Computed values

Q: What does HSEsol give for the (100) CoNbP surface in Pnma (9.1 Å thick layer) (remark: doubtful: it includes the strain energy of another functional's geometry)?
A: The surface formation energy is 3.15 J/m2.

Q: What does HSE12s give for a (100) film of K2PdS2 (about 9 Å thick)?
A: The calculated energy gap is 0.00 eV.

Task: estimate the r2SCAN meta-GGA result for the (11-20) surface of SrAl in R-3m (4.5 Å film).
Answer: mean density of states in a window of roughly ±0.2 eV centred on EF 1.036 states/eV per atom

Task: estimate the HSE06+D3(BJ) result for a free-standing 2D crystal of germanium phosphide in R-3m (2-layer slab).
Answer: electron affinity 4.42 eV

Q: What does WC give for the (100) Al4RhY2Ge2 surface in I4/mmm (6.2 Å thick layer)?
A: The mean density of states in a window of roughly ±0.2 eV centred on EF is 0.492 states/eV per atom.

Q: What does DFT-LDA give for Sn substituting for Ge in Ni2Ge in P63/mmc (1 in 12) (remark: doubtful: it includes the strain energy of another functional's geometry)?
A: The energy of substitution is 0.81 eV.

Q: What does r²SCAN+D4 give for the (100) Zn5SSe2Te2 surface in I-4m2 (6.1 Å thick layer)?
A: The electron affinity is 3.52 eV.

Q: What does PBEsol+DMFT give for VZrHf2N4 in R3m?
A: The max. long-lived d moment (PM state) is 1.789 μB and the max. d-shell μ_inst is 2.346 μB.